Simulation summary

Within r²SCAN, the (100) Ca2ZnN2 surface (I4/mmm) (3.6 Å film) is found to have an E_vac − E_CBM of 1.33 eV.
Within HISS+SOC, the (100) surface of Pb2HgS3 (C2/m) (18.0 Å film) is found to have an E_vac − E_CBM of 3.75 eV.
the (010) anti-PbCl2-type rubidium telluride surface (11.0 Å film) was studied in HSE, where its E_vac − E_CBM equals 1.43 eV. Experiment gives Rb2Te (phase not stated) an electron affinity of 0.5 eV.
Within v2-sregTM, a neutral Si-on-In antisite in a sheet of InSiS3 (30-atom cell) (remark: doubtful) is found to have an E_vac − E_CBM of 4.72 eV.
the (010) MgPb2SnSe4 surface (C2/m) (8.3 Å film) was studied in WC, where its E_vac − E_CBM equals 3.43 eV.
Within N12-SX, a neutral Cu vacancy in a sheet of Cu2CrS4 (28-atom cell) (remark: doubtful) is found to have an E_vac − E_CBM of 5.26 eV.
The (100) surface of CsGdTe4 (P4/nbm) (6.8 Å film) was studied in HISS, where its E_vac − E_CBM equals 3.60 eV.
The (100) surface of RbAuSeS2 (C2/c) (12.1 Å film) was studied in sX-LDA, where its E_vac − E_CBM equals 3.39 eV.
Within v2-sregTM, the (010) ZrPdGe surface (P2_1/m) (3.9 Å film) is found to have an E_vac − E_CBM of 4.40 eV.
Within r²SCAN, the (100) SrAc2S2H4 surface (I4/mmm) (6.2 Å film) is found to have an E_vac − E_CBM of 2.57 eV.
the (010) InGa2Sb3 surface (Cmc2_1) (11.4 Å film) was studied in r²SCAN, where its E_vac − E_CBM equals 4.15 eV.
A (001) slab of YAgS2 (about 12 Å thick (on the ordered crystal's own axes), with Te for the outermost S) was studied in HISS, where its E_vac − E_CBM equals 3.62 eV.
A sheet of WMoSSe3 was studied in r²SCAN (remark: doubtful), where its E_vac − E_CBM equals 4.10 eV.
Within r²SCAN, the (100) Mg2CdS2Se surface (Cmc2_1) (18.5 Å film) is found to have an E_vac − E_CBM of 3.35 eV.
Within DFT-LDA, a sheet of Hf2TiS4Se2 is found to have an E_vac − E_CBM of 5.73 eV.
Within r²SCAN, a (010)-oriented surface of BaMnF4 (barium manganese fluoride) (Cmc2_1) (22.6 Å film) (remark: not the ground state) is found to have an E_vac − E_CBM of 1.70 eV.
Within r²SCAN, the (110) surface of LiCdBO3 (P-1) (4.4 Å film) is found to have an E_vac − E_CBM of 2.61 eV.
the (100) KNa2CrO4 surface (I-42m) (8.6 Å film) was studied in r²SCAN, where its E_vac − E_CBM equals 3.78 eV.
the (100) Cd4HgSeTe4 surface (Imm2) (9.1 Å film) was studied in TASK, where its E_vac − E_CBM equals 3.43 eV.
Within GGA-PBEsol, a (100) slab of Ca4GeS5 (about 9 Å thick (on the ordered crystal's own axes)) is found to have an E_vac − E_CBM of 2.19 eV.
Within r²SCAN, an isolated sheet of WSeTe (Pmmn) (1 layer) is found to have an E_vac − E_CBM of 3.66 eV.
Within r2SCAN+rVV10, the (110) Ti2RuNiSb2 surface (I-42d) (4.2 Å film) is found to have an E_vac − E_CBM of 4.02 eV.
Within r²SCAN, the (100) MgAg2SiS4 surface (I-42m) (5.5 Å film) is found to have an E_vac − E_CBM of 3.25 eV.
the (010) SrCaZnAs2 surface (Cmc2_1) (8.2 Å film) was studied in HSE, where its E_vac − E_CBM equals 1.86 eV.
Within r²SCAN, the (100) KAuBr3 surface (C2/m) (10.8 Å film) is found to have an E_vac − E_CBM of 4.99 eV.
the (001) Sr2VN3 surface (C2/c) (18.3 Å film) was studied in r2SCAN+rVV10, where its E_vac − E_CBM equals 2.19 eV.
Within r²SCAN, a (10-10)-oriented surface of SrNiO3 (strontium nickelate) (P6_3mc) (13.9 Å film) is found to have an E_vac − E_CBM of 2.84 eV.
Within GGA-PBEsol, the (100) Ga5P4Sb surface (I-4) (8.8 Å film) is found to have an E_vac − E_CBM of 3.86 eV.
Within r²SCAN, the (100) surface of RbNaS (P4/nmm) (11.6 Å film) is found to have an E_vac − E_CBM of 1.41 eV.
Within r2SCAN+D3(BJ), an isolated sheet of Sb2SeTe2 (C2/m) (1 layer) is found to have an E_vac − E_CBM of 4.48 eV.
Within GAM, the (100) CsRbCaCl4 surface (I4mm) (5.3 Å film) is found to have an E_vac − E_CBM of 1.41 eV.
The (010) surface of SrAgBiSe3 (P21/m) (10.4 Å film) was studied in HSE, where its E_vac − E_CBM equals 3.72 eV.